DFT results

When UAcO₄ in C2/m, monoclinic is calculated with r2SCAN, the density is 9.91 g cm⁻³, the signed distance to the hull of all other phases (positive above) is 30 meV per atom and the E_coh is 7.10 eV/atom.

When HfO2: monoclinic HfO2 with 1 C and 4 H added, in charge state +2, structure 1f9fdb is calculated with PBEsol, the E − E_start is 0.47 eV.

When CuY₂CsS₄ in Cmcm, orthorhombic is calculated with the study of doping limits (r2SCAN, against HSE06's band edges), the p-type doping limit above the VBM is -0.38 eV and the n-type Fermi-level limit below EC is 0.25 eV.

When InMgLiF₆ in P312, trigonal is calculated with r2SCAN, the density is 4.29 g cm⁻³ and the E_coh is 4.46 eV/atom.

When Hf₃ThSb in Cmcm, orthorhombic is calculated with r2SCAN+rVV10, the density is 11.60 g cm⁻³, the signed distance to the hull of all other phases (positive above) is 38 meV per atom, the E_coh is 6.25 eV/atom and the Fermi-level density of states is 0.78 per eV per atom.

When RbAsO₃ in R3̄, rhombohedral is calculated with r2SCAN+rVV10, the heat of formation is -1.58 eV/atom.

When CsPt2 in P6/mmm is calculated with PBEsol, the volume per atom is 29.3 Å3/atom.

We ran r2SCAN on TiSrF₆ in R3̄m, rhombohedral and found that its heat of formation is -3.93 eV/atom.